Simulation summary

- MnP-structured NiSi(010) with a thin SiC capping layer made by melt-quenching, 44 atoms/nm² layer, averaged over 2 samples, 114 Å² surface cell: DFT-r2SCAN (remark: a learned potential made the layer) mean Ni-C bond length at the interface with the substrate, added-atom bonds only 2.03 Å, mean Ni-Si bond length at the interface with the substrate, added-atom bonds only 2.34 Å, mean Si-C bond length at the interface with the substrate, added-atom bonds only 1.94 Å, average Si-Si bond length between deposited atoms and substrate atoms 2.56 Å